At the r2SCAN meta-GGA level, the tetragonal Nd4Cu3Sb8 (2 0 1) surface [No. 111] shows a surface energy of 0.82 J m-2.

According to r2SCAN meta-GGA, the orthorhombic K3TiS3 (1 1 1) surface [No. 64] has a surface energy of 0.34 J m-2.

According to r2SCAN meta-GGA, the orthorhombic Y3TaO7 (0 1 1) surface [No. 20] has an ionization energy of 6.43 eV.

At the r2SCAN+rVV10 level, rhombohedral Cs3Bi2Ta3O12 [No. 166] shows a net spin moment of 0.00 μB/atom.

According to a learned potential, harmonic, on a structure that the potential relaxed and DFT didn't, orthorhombic La7In3O2 [No. 65] has a frequency of the softest zone-centre optic mode with a machine-learning interatomic potential (negative when imaginary) of 38 cm^-1, a ML-potential frequency of the top Gamma-point phonon excluding the LO shift of 367 cm^-1, a lowest vibrational wavenumber among modes that double the unit cell (machine-learned force field, negative when imaginary) of 9 cm^-1, a largest imaginary phonon frequency from a machine-learning potential (given as negative, 0 if none) of 0 cm^-1, a MLIP maximum phonon frequency of 382 cm^-1 and an average phonon frequency from a machine-learning interatomic potential of 133 cm^-1.

At the r2SCAN meta-GGA level, KTi5Se8 [C2/m] shows a density ρ of 4.92 g/cm³, a formation energy ΔEcp relative to the most competing phases of -6 meV atom⁻¹, a crystal binding energy relative to isolated atoms of 4.59 eV/atom and a Fermi-level density of states of 0.42 per eV per atom.

According to a hydrogen-like model (on r2SCAN's band mass), a fluorine-on-oxygen substitution in ilmenite-type zinc metasilicate (remark: a hydrogen-like estimate) has a F donor level below the conduction band minimum (HSE06) of 0.03 eV and a HSE06 trap depth of the deepest defect level, relative to the nearest band edge of 0.03 eV.

At the r2SCAN+rVV10 level, CsRbPdGe2 [P42/mcm] shows a volume of 35.4 Å^3/atom.